DFT results

r2SCANh run on VO in Pmmn finished: theoretical E_g^dir = 3.24 eV, volumetric mass density = 5.66 g/cm³ [observed: VO (Fm-3m): density 5.758 g/cm³]